Simulation summary

freestanding (-111)-oriented monoclinic ZrO2 (P21/c) thin film with a thickness of 6 cation layers, with 2 H2O taken up on each face, doped with 1 Ti for Zr per 44 Å² cell, dopants in the outermost cation layer / one-shot HSE06 on r²SCAN+rVV10 orbitals and geometries (remark: not checked against measurements) / solution energy (taking up rutile TiO2 and giving off monoclinic ZrO2) 0.247 eV per Ti